the aqueous oxidation of the Si-Ge bond of SiH2F-GeH3 (a cluster model of SiGe) by HO2⁻ (3 further explicit waters, etchant at 1 mol/L, an alternative to the lowest path found, multistep oxidation) was studied in DLPNO-CCSD(T)/CBS//B3LYP-D4 plus ωB97M-V/SMD solvation (remark: this method missed its lab check; rough, as a constrained structure stands in for a saddle; ωB97M-V's barriers for Ge and SiGe are far above those from measured etch rates), where its Gibbs energy barrier at 25 °C (largest rise from the reactants or any minimum reached first) equals 31.8 kJ/mol.
A surface Hf atom (bonded to 6 O, and to N of the adsorbate; 3.2 Å below the adsorbate-free surface's top heavy atom) beside intact adsorbed HNEtMe on OH-terminated amorphous HfO$_{2}$ (6.7 OH nm⁻²) (θ = 0.84 nm⁻²) was studied in PBEsol ΔSCF on r2SCAN+rVV10 geometries (remark: its lab check passed, but had no case like this; one small patch, and a learned potential made the glass; its calibration, in a metal, may not carry over; less sure for a transition metal in a compound), where its core-level Hf 4f7/2 binding energy (from the vacuum level of the adsorbate-free surface, calibrated to one measured line) equals 20.37 eV.
the gas-phase insertion ScCp2Cl + SiH2 → Sc(SiH2Cl)Cp2 was studied in ωB97X-D3(BJ) (remark: the bond is only partly broken in the product), where its Hirshfeld charge on the Sc in the product equals 0.30 e and its Hirshfeld charge on the Si in the product equals 0.09 e.
Within harmonic transition-state theory on optB88-vdW//rev-vdW-DF2, AlCl3* dissociation to AlCl2* and Cl* on the Al/Co-terminated CoAl(110) surface at a preadsorbed Al coverage of 14.3 nm⁻² (0.91 nm² surface supercell) (remark: the same calculation in rev-vdW-DF2 missed its lab check on clean surfaces' barriers; may be too fast, as any rise to the separated fragments isn't counted) is found to have a log10 of the forward rate constant in s⁻¹ (200 °C) of 11.2, a log10 of the forward rate constant in s⁻¹ (300 °C) of 11.5, a log10 of the forward rate constant in s⁻¹ (400 °C) of 11.7 and a log10 of the reaction probability per collision from the gas (300 °C) of 0.0.
The band of the bend of SiH bonded to three Si (2 modes per cell) at the reacting site after the step GeH3CH3(g) → GeH2CH3* + H* (at the two atoms of one dimer (bare Si and bare Si)) on clean Si(001)-(2×1) surface (cell area 2.4 nm²) was studied in DFT (PBEsol) (remark: the product may have lower forms), where its harmonic wavenumber (intensity-weighted mean) equals 581 cm-1.
V_O near an interface of the Al-doped HfO$_{2}$/SiO$_{2}$/Si(001) stack (0.8 Å into the amorphous SiO2 from interface 2, the first interface of SiO2 with HfO2, total charge 0, reaction: Si-Si + HF → Si-F + H-Si) was studied in HISS + transition-state theory with a kT/h prefactor (remark: one path at one site in one model; may include a change elsewhere in the stack; not checked against measurements), where its log10 of the zero-point-corrected forward rate per second (at 125 °C) equals 1.5, its log10 of the zero-point-corrected forward rate per second (at 400 °C) equals 6.4, its log10 of the zero-point-corrected reverse rate per second (at 125 °C) equals -18.8 and its log10 of the zero-point-corrected reverse rate per second (at 400 °C) equals -5.6.
a Si vacancy near the interface of a Hf$_{0.5}$Zr$_{0.5}$O$_{2}$/SiO$_{2}$ stack on Si(001) (in Si, 1.7 Å from interface 1 (upper Si(001) face in contact with SiO$_{2}$), site coordinated by 4 Si) was studied in DFT (r2SCAN) (remark: one site in one model; shallow levels aren't counted; includes a wider rearrangement of the stack), where its stable charge across the gap of Si equals 0.00 e.
La on Hf's site in HfSiO4 in I41/amd (net spin 2 μB at charge +1 and 1 μB at charge 0) was studied in HISS (remark: the carrier changes its orbital on the way; such barriers missed their lab check, and real ones can be far lower), where its Marcus capture barrier (hole capture at charge 0) equals 0.08 eV.
the reaction (CH3)3CNH2* → CH3C(CH2)(CH3)NH2* + H* on Ru(0001) precovered with 2.5 acac per nm² (1.59 nm² cell, acac: acetylacetonate) was studied in harmonic transition-state theory on rev-vdW-DF2 (remark: this method missed its lab check on clean surfaces' barriers; any barrier to entering the layer is left out; may be too fast, as any rise to the separated fragments isn't counted), where its log10 of the reaction probability per collision from the gas (300 °C, if the layer doesn't block it) equals -1.5.
The (H$_{i}$ + V$_{B}$) complex in zinc-blende BN (charge +1, spin 3/2, about C3v symmetry, nucleus: N with 4 B at 1.56 to 1.57 Å, 2.41 Å from the atom with the most spin, mean of 6 alike) was studied in hybrid DFT (HSE06) (remark: a state with opposed spins is lower; not HSE06's ground state), where its isotropic ¹⁴N hyperfine coupling a equals 2.46 MHz, its axial ¹⁴N hyperfine coupling b (A∥ = a + 2b) equals 1.17 MHz, its quadrupole coupling eQVzz/h of ¹⁴N equals 0.45 MHz, its field-gradient asymmetry η equals 0.05, its net spin on the atom (in its Voronoi cell) equals 0.054 electrons and its net s spin on the atom (in its PAW sphere) equals 0.003 electrons.
Within rev-vdW-DF2, an ordered monolayer of the phosphonic acid C8H19O3P (R-PO(OH)2 → RPO3H* + H*, R = octyl, H* on a surface anion) on clean (10-10) facet of GaN (3.04 molecules/nm², 1 per cell) (remark: this kind of calculation missed its lab check; such changes were mostly too negative; protons moved, so the layer isn't quite the equation's product) is found to have a change in work function on coating (the step in the vacuum level, with no band bending) of 0.48 eV.
V_In–H complex near the a-HfO$_{2}$/a-In$_{2}$O$_{3}$ interface (a-In$_{2}$O$_{3}$ side of interface 1, d = 0.8 Å) was studied in hybrid DFT (HSE06) (remark: one site in one model; the glass itself may hold the carrier; involves a charge at which the stack's own anions bond to each other; this method missed its lab check), where its transition level above valence band of amorphous In2O3 (+2/-1) equals 1.38 eV and its transition level above valence band of amorphous In2O3 (+2/-2) equals 1.32 eV.
An O atom (bonded to 2 In and 1 Ga; 3.13 Å from the defect) at an O vacancy holding two H (charge 0; as two H on metals; the missing O was bonded to 3 Ga; nearest metals Ga at 2.1 Å, Ga at 2.3 Å, Ga at 2.9 Å, Zn at 3.0 Å and Ga at 3.2 Å) in amorphous In-Ga-Zn-O (In:Ga:Zn = 1:4:1) was studied in LAK on r2SCAN geometries (remark: such values missed their lab check; a learned potential made the glass; includes a lasting rearrangement of the glass), where its quadrupole coupling C_Q of ¹⁷O equals 5.01 MHz.
Within ωB97M-V/C-PCM//B3LYP-D4 with no outer waters, the aqueous equilibrium [Ag(C2H4NO2)(H2O)3] + C2H4NO2⁻ ⇌ [Ag(C2H4NO2)2]⁻ + 3 H2O (ligand, in any protonation state: glycinate) (remark: the same calculation in ωB97M-V/SMD missed its lab check) is found to have a log10 of the binding constant at 25 °C of 8.7.
SiH3N(CH3)2 adsorbed on Si-terminated CoSi2(111) precovered with 3.4 acac per nm² (1.49 nm² cell, acac: acetylacetonate) was studied in rev-vdW-DF2 (remark: this method missed its lab check on clean surfaces; the surface itself rearranges; the layer rearranges into a lower form than its reference; an adsorbed state may be short-lived; it may split as it lands; the layer has a lower arrangement that the search missed), where its adsorption energy (negative if bound) equals -0.33 eV.
An O atom (bonded to 2 In and 2 Zn; 2.61 Å from the defect) at an O vacancy holding one H (charge +1; as H on metal; the missing O was bonded to 3 In and 1 Zn; nearest metals In at 2.2 Å, In at 2.5 Å, Zn at 2.5 Å, In at 2.5 Å and In at 3.0 Å) in amorphous In-Ga-Zn-O (In:Ga:Zn = 1:3:6) was studied in DFT (r2SCAN) (remark: such values missed their lab check; a learned potential made the glass), where its quadrupole coupling C_Q of ¹⁷O equals 2.61 MHz and its field-gradient asymmetry η equals 0.84.